Computed values

## MgZrMn2Ge2 (P4mm, tetragonal)
r²SCAN results
Fermi-level DOS projected onto Zr 4d orbitals (per eV per Zr atom): 0.48
Fermi-level DOS projected onto Mn 3d orbitals (per eV per Mn atom): 0.33
Fermi-level DOS projected onto Ge 4s orbitals (per eV per Ge atom): 0.006
Fermi-level DOS projected onto Ge 4p orbitals (per eV per Ge atom): 0.11